DFT results

With SevenNet-0 (machine-learned potential), we obtain for the (110) surface plane of RhNi4 (I4/m, #87) (7.9 Å thick layer) a surface energy of 2.29 J/m2.